wurtzite GaAs [P63mc]; MACE-MPA-0 (machine-learned potential); G$_{Hill}$: 31.75 GPa; E$_{VRH}$: 82.06 GPa; single-crystal elastic constant C11: 110.8 GPa; single-crystal elastic constant C12: 50.31 GPa; single-crystal elastic constant C13: 32.57 GPa; single-crystal elastic constant C33: 140.6 GPa; vs observed: GaAs (F-43m): shear modulus 48.7 GPa, Young's modulus 116 GPa
Ga$_2$AlP$_3$ [No. 156]; r²SCAN+D3(BJ); CBM effective mass: 0.38 m0
Hf$_2$SnSiO$_8$ [No. 119], +4.5% biaxial strain in the (100) plane; r2SCAN (remark: without LO-TO splitting); highest optical phonon frequency at Γ: 878 cm⁻¹
TaNbMo2 [Cmm2]; PBEsol; lowest optical phonon frequency at Γ (imaginary shown as negative): 97.42 cm⁻¹